Calculated properties

r2SCAN with semicore states predicts that an In atom (bonded to 5 O at 2.10 to 2.17 Å) in amorphous indium gallium oxide with an atomic In:Ga ratio of 2:1 (defect-free, quenched sample 4) (remark: such values missed their lab check, which had only other elements; a learned potential made the glass; the sign means little, as η is near 1) has an indium-115 quadrupolar coupling C_Q of 217 MHz.
r²SCAN predicts that P trapped at a vacancy of Au in AuAl2 [Fm-3m] (P next to 8 Al, including the vacancy's formation, P taken from PH3 with release of H2, removed Au referred to the pure element) (remark: not checked against measurements) has a solution energy without ZPE correction of 0.95 eV and a zero-point-corrected energy of solution ΔE$_{sol}$ of 0.74 eV.
r2SCAN+rVV10 gives one NH3 molecule in borosilicate glass with an atomic ratio B:Si = 4:15 (modeled as Si$_{30}$B$_8$O$_{72}$) (at one cell's lowest site, centred 2.13 Å from the nearest atom of the undisturbed glass, closest contact N to B 1.66 Å) (remark: not checked against measurements; the glass is a bond-switching model) a solution energy E$_{sol}$ (gas-phase reference, negative = bound) of -1.05 eV and a vibrational zero-point contribution to the solution energy E$_{sol}$ of 0.18 eV.
RPBE//rev-vdW-DF2 gives CH$_3$CHI on Mo(110) with 10.7 preadsorbed O atoms per nm² (1.12 nm² cell) (remark: the same calculation in rev-vdW-DF2 missed its lab check on clean surfaces; the layer rearranges into a higher form than its reference, and a lower one may exist; an adsorbed state may be short-lived; the layer has a lower arrangement that the search missed) an energy of formation from CH$_4$(g), HI(g) and H$_2$(g) of 2.43 eV.
harmonic transition-state theory on RPBE//rev-vdW-DF2 predicts that the reaction RuCl4* → RuCl3* + Cl* on Al-terminated RuAl(100) precovered with 6.5 CH3 per nm² (1.07 nm² cell) (remark: the layer rearranges into a higher form than its reference, and a lower one may exist; may be too fast, as any rise to the separated fragments isn't counted) has a log10 of the forward rate constant in s⁻¹ at 200 °C of 10.8, a log10 of the forward rate constant in s⁻¹ at 300 °C of 11.2, a log10 of the forward rate constant in s⁻¹ at 400 °C of 11.4 and a log10 of the reactive sticking coefficient at 300 °C, neglecting site blocking by the layer of -9.2.
transition-state theory with Eckart tunneling on r2SCAN-D4//ωB97X-D3(BJ) predicts that the gas-phase ligand exchange Pt(CH3)3Cp + GeH4 → PtH(CH3)2Cp + GeH3CH3 (remark: not checked against measurements; part of the path wasn't followed, so the barrier may be higher) has a log10 rate constant (cm3 molecule-1 s-1, 100 °C, high-P limit) of -32.5, a log10 rate constant (cm3 molecule-1 s-1, 200 °C, high-P limit) of -28.6, a log10 rate constant (cm3 molecule-1 s-1, 300 °C, high-P limit) of -26.0 and a log10 rate constant (cm3 molecule-1 s-1, 400 °C, high-P limit) of -24.2.
LC-ωPBE-D3(BJ)/SMD//B3LYP-D4 gives hydrolytic cleavage of the silicon–oxygen bond of the SiO$_2$ model compound SiF$_3$-OSi(OH)$_3$ by H$_3$O⁺ in aqueous acid (no further explicit waters, etchant at 1 mol/L, associative path) (remark: this method missed its lab check; the change with temperature is unreliable; with so few waters the barrier may be far off) a log10 of the per-bond transition state theory rate in s⁻¹ at 80 °C in 1 M etchant of -4.9 and a log10 of the per-bond transition state theory rate in s⁻¹ at 160 °C in 1 M etchant of -2.7.
r2SCAN+rVV10 gives ClF$_3$ on the aminated (001) surface of monoclinic HfO$_2$, carrying 3.8 bridging NH$_2$ and 3.8 bridging OH groups per nm² (coverage 0.95 per nm², intact) (remark: the surface is metastable, as it has a lower form; at best metastable, as a reacted form is lower in r2SCAN+rVV10) a Bader net charge on the adsorbed molecule or its fragments of -0.27 e and an adsorbate-induced shift of the vacuum level of 0.51 eV.
LAK on r2SCAN geometries predicts that an O atom (bonded to 1 Ga and 2 Zn at 1.81 to 2.00 Å) in amorphous gallium zinc oxide with an atomic Ga:Zn ratio of 1:2 (defect-free, quenched sample 5) (remark: such values missed their lab check; a learned potential made the glass; the sign means little, as η is near 1) has a C_Q (e²qQ/h) of ¹⁷O of 4.44 MHz.
PBEsol on HSE06 geometries gives a pair made of a F-for-O substitution and an O vacancy in A-lanthanum oxide (charge -2, spin 3/2, on the O site with 6 La at a mean 2.73 Å and the O site with 4 La at a mean 2.39 Å, about Cs symmetry, nucleus: La with 6 O at 2.41 to 2.86 Å, 3.69 Å from the atom with the most spin) (remark: hardly checked against measurements for such a metal; the ground state is unsure; the orbital term is left out, and may be large; the isotropic part lacks core polarization) a ¹³⁹La isotropic hyperfine coupling constant of 0.44 MHz and an anisotropic ¹³⁹La hyperfine coupling constant b (A∥ = a + 2b) of 0.67 MHz.
HSE predicts that an O vacancy with 2 Al in place of 2 Hf beside it near the interface of monoclinic HfO2(001) on amorphous SiO2 (0.2 Å into the monoclinic HfO2 from interface 1) (remark: one site in one model; a nearby site is lower; a lower state of another sort isn't counted; this method missed its lab check) has a CTL (+1/0) relative to the m-HfO$_2$ VBM of 1.08 eV and a CTL (0/-1) relative to the m-HfO$_2$ VBM of 4.14 eV.
r²SCAN predicts that cleavage fracture on a (111) plane decorated with Pd_Rh substitutional defects in cubic rhodium [Fm$\bar{3}$m, no. 225] (4.0 Pd per nm² or 1 per 4 primitive cells of the plane, neutral cell, cut between atomic planes 2.19 Å apart, with Pd on the relaxed surface after cleaving) (remark: r2SCAN probably overstates the clean faces' magnetism) has a Pd Bader charge of -0.10 e, a nearest Pd–Rh separation of 2.691 Å and a vertical position of Pd with respect to the outermost host atom (positive outward) of 0.14 Å.
LAK on r2SCAN geometries predicts that an O atom (bonded to 1 In, 1 Ga and 2 Zn at 1.86 to 2.43 Å) in a-InGaZnO (In:Ga:Zn = 1:1:2) (defect-free, quenched sample 8) (remark: such values missed their lab check; a learned potential made the glass) has a C_Q (e²qQ/h) of ¹⁷O of 2.83 MHz.
HISS + one-dimensional multiphonon theory with HSE06 coupling predicts that a Sr-for-Zr substitution in monoclinic zirconia (net spin 2 μB at charge +2 and 1 μB at charge +1, in a metastable form at charge +1) (remark: the same atoms are lower as another defect; the host also self-traps holes; from an extrapolated curve; such values missed their lab check badly, and real capture can be far faster) has a direct multiphonon hole capture cross-section at 300 K, charge state +1 of 5.8e-17 cm².
HISS predicts that a substitutional Cd dopant in silicon (net spin 3 μB at charge +1 and 2 μB at charge 0) (remark: the spin is unsure; the carrier changes its orbital on the way; from an extrapolated curve; such barriers missed their lab check, and real ones can be far lower) has a ΔE$_b$ for electron capture, q = +1 (classical, from potential energy curves along the configuration coordinate) of 1.14 eV and a height of the crossing point above the initial-state minimum in the configuration coordinate diagram, hole capture at q = 0 of 0.04 eV.
ωB97X-D3(BJ) gives the gas-phase formation of Nb(CH$_3$)F$_4$ and Ga(CH$_3$)$_2$F from NbF$_5$ and Ga(CH$_3$)$_3$ via ligand exchange a Nb-C distance (new bond, first product) of 2.12 Å, a Mayer bond order of the first product's new niobium–carbon bond of 1.11, a q$_{Hirshfeld}$(Nb) in product 1 of 1.06 e, a length of the newly formed Ga–F bond in the second product of 1.78 Å, a BO_Mayer(Ga–F) of the new bond in product 2 of 0.93 and a Hirshfeld charge on Ga in the second product of 0.59 e.
transition-state theory with Eckart tunneling on CCSD(T)//ωB97X-D3(BJ) gives the gas-phase conversion of ZnH(C$_2$H$_5$) to ZnH$_2$ via protonolysis by H$_2$ with release of C$_2$H$_6$ (remark: the same calculation in ωB97M-V missed its lab check on rates; its basis overbinds saddles with such heavy atoms, so the barrier is probably too low) a log10 rate constant (cm3 molecule-1 s-1, 100 °C, high-P limit) of -33.6, a log10 rate constant (cm3 molecule-1 s-1, 200 °C, high-P limit) of -29.1, a log10 rate constant (cm3 molecule-1 s-1, 300 °C, high-P limit) of -26.1 and a log10 rate constant (cm3 molecule-1 s-1, 400 °C, high-P limit) of -24.0.
LAK on r2SCAN geometries gives an O atom (bonded to 1 In and 2 Ga; 3.99 Å from the defect) at interstitial H (charge -1; as a hydroxyl; nearest metals Ga at 2.4 Å, Ga at 2.6 Å, In at 2.7 Å, Ga at 2.9 Å and In at 2.9 Å) in amorphous indium gallium oxide with an atomic In:Ga ratio of 1:2 (remark: such values missed their lab check; a learned potential made the glass; metals trap two of the electrons, and in HSE06 such forms are almost never as stable as charge +1; includes a lasting rearrangement of the glass) a C_Q (e²qQ/h) of ¹⁷O of 5.70 MHz.
r2SCAN+rVV10 predicts that the reaction O(surface) + 2 HF(g) → 2 F(surface) + H2O(g) on initially bare α-MoO3(010), after replacing 5.4 O per nm² by 2 F each (1.29 nm² cell) (remark: not checked against measurements; a rebuilt layer, which a real surface needn't reach; the slab may be too thin) has an incremental reaction energy, averaged from 3.1 per nm² up to this coverage of -0.50 eV.
r2SCAN on HSE06 geometries gives a pair made of a N-for-O substitution and an O vacancy in zircon-type ZrSiO$_4$ (charge +2, spin 1/2, about Cs symmetry, nucleus: Zr with 6 O at 2.01 to 2.22 Å and 1 N at 2.28 Å, 2.28 Å from the atom with the most spin) (remark: the isotropic part lacks core polarization; in a test radical the isotropic part was over 25% off the all-electron value) a ⁹¹Zr dipolar hyperfine term T (A∥ = a$_{iso}$ + 2T) of 0.81 MHz.
LAK on r2SCAN geometries predicts that an O atom (bonded to 1 In and 2 Ga; 2.30 Å from the defect) at interstitial H (charge -1; as a hydroxyl; nearest metals Ga at 2.6 Å, Ga at 2.6 Å, Ga at 2.8 Å, Ga at 2.8 Å and In at 3.0 Å) in amorphous indium gallium oxide with an atomic In:Ga ratio of 1:5 (remark: such values missed their lab check; a learned potential made the glass; the structure isn't a minimum in HSE06; metals trap two of the electrons, and in HSE06 such forms are almost never as stable as charge +1; includes a lasting rearrangement of the glass) has a C_Q (e²qQ/h) of ¹⁷O of 5.55 MHz.
GGA-PBEsol gives the band of the rock of CH3 bonded to N (mixed with the rock of CH3 bonded to C; the higher in wavenumber of 2 such; one mode per cell) at the reacting site before the step O-Hf(NEtMe)(OH)2* + H2O → O-Hf(OH)3* + HNEtMe (earlier: Hf(NEtMe)4 binds at O-H and loses NEtMe as HNEtMe, then H2O replaces the grafted group's NEtMe with OH, releasing HNEtMe (twice)) on α-cristobalite SiO2(101) with 4.9 single silanols per nm² (1.6 nm² cell) (remark: not checked against measurements) an IR band intensity per simulation cell (electric field along the surface normal) of 26 km/mol.
GGA-PBEsol gives W substituting for Sc at the Σ3 (112)[1$\bar{1}$0] symmetric tilt grain boundary in L1_2 Al$_3$Sc (one solute atom per 1.64 nm²) (remark: not checked against measurements; the cut leaves faces that lie above the crystal's plain ones) a free-surface minus interface segregation energy per solute atom (Rice-Wang, negative = embrittling), with the most stable site on either fracture surface of -0.29 eV.
rev-vdW-DF2 predicts that diffusion of the Cu vacancy along the coincidence interface of Al-terminated θ-CuAl2(001) with two sheets of graphene (matched at 3:20 surface cells, rotated by 15°, graphene strained by 3.5% and -0.4%) (remark: the same calculation in r2SCAN missed its lab check; an idealized interface) has a migration activation energy E$_a$,m parallel to [010] of 0.60 eV, a migration activation energy E$_a$,m parallel to [$\bar{1}$00] of 0.60 eV, an excess migration barrier over bulk for the easiest direction of -0.09 eV and a migration barrier in the easiest direction minus the bulk's, plus the segregation energy of 0.04 eV.
r²SCAN gives an O atom (bonded to 3 In; to 4 In without the defect; 3.34 Å from the defect) at interstitial H (charge -1; as a hydroxyl; nearest metals Zn at 2.4 Å, In at 2.6 Å, In at 2.9 Å, In at 3.0 Å and In at 3.0 Å) in amorphous indium zinc oxide with an atomic In:Zn ratio of 5:1 (remark: not checked against measurements; a learned potential made the glass; the structure isn't a minimum in HSE06; it may ionize in a larger cell; metals trap two of the electrons, and in HSE06 such forms are almost never as stable as charge +1; includes a lasting rearrangement of the glass; without the cell's charged background, about 0.2 eV higher per unit of positive charge; with the core hole its sign may differ) an initial-state contribution to the O 1s binding energy shift from the average over O atoms in the defect-free film of -0.08 eV and an O 1s BE shift (initial state only, same atom, defective minus pristine) of 0.06 eV.
ωB97M-V//ωB97X-D3(BJ) gives the gas-phase dissociation Mg(NHMe)(NEtMe)⁻ → Mg(NEtMe)⁻ + NHMe (remark: not checked against measurements) a reaction energy for dissociation at 0 K of 2.25 eV.
r2SCAN+rVV10 predicts that GaEt3 adsorbed on fluorinated bixbyite Y2O3(111), with 3.1 bridging F per nm² (coverage 0.52 per nm², intact) has a shortest C-Y bond length between adsorbate and surface of 2.85 Å, a shortest Ga-O bond length between adsorbate and surface of 1.96 Å and a largest Δr(Ga–C) upon adsorption of 0.095 Å.
rev-vdW-DF2 on r2SCAN+rVV10 geometries gives one Br atom interacting with a free-standing 1H-WS$_2$ monolayer containing one V_S on its top face (remark: r2SCAN+rVV10 missed the one such barrier measured; bonds of the sheet break open; partly strain, at r2SCAN+rVV10's lattice constant) a penetration TS energy referenced to an adatom on the defect-free sheet of 6.75 eV.
LAK on r2SCAN geometries predicts that the 108 O atoms in amorphous indium gallium oxide with an atomic In:Ga ratio of 3:1 (defect-free, quenched sample 8) (remark: such values missed their lab check; a learned potential made the glass) has a mean abs(C_Q) of O-17 over all sites of 3.13 MHz, a magnitude of the ¹⁷O quadrupole coupling constant C_Q averaged over the 44 atoms with 3 metal nearest neighbors of 4.35 MHz and a magnitude of the ¹⁷O quadrupole coupling constant C_Q averaged over the 63 atoms with 4 metal nearest neighbors of 2.24 MHz.
ωB97M-V/SMD//B3LYP-D4 predicts that the second intermediate in the aqueous cleavage of the Si-O bond of Si(CH2OH)(OH)2-OSiH3 (a cluster model of a low-k film or a silane's monolayer) by HF (3 further explicit waters, etchant at 1 mol/L, associative path; at this point: adduct) has a Wiberg bond index of the Si–O bond to the leaving group of 0.35, an IAO net charge q(Si) of the central atom of 1.81 e, an IAO charge on the leaving O of -0.85 e and a Wiberg index of the Si–F bond just formed of 0.50.
r²SCAN gives a Br interstitial in orthorhombic titanium disilicide [Cmcm, no. 63] (most stable site, Br takes a site of Si and pushes that atom out, Br next to 6 Ti and 7 Si, host Si displaced off the lattice sites) a smallest ħω of the three localized Br modes in a rigid host lattice of 16 meV, an intermediate ħω of the three localized Br modes in a rigid host lattice of 20 meV and a vibrational quantum hν of Br in a rigid host (stiffest of three modes) of 21 meV.
HSE predicts that a Co-for-Hf substitution in HZO [Cmmm, no. 65] (remark: a charge may not be stable; this method missed its lab check) has a lowest stable charge state of -3 e.